First-principles data

Calculations on a dilute Fe solute in Ru4Al3B2 (space group P4/mmm) with r2SCAN (remark: it replaces Al; with a chemical potential of -1.45 eV for the replaced atom) yield a heat of solution from its element of -0.12 eV.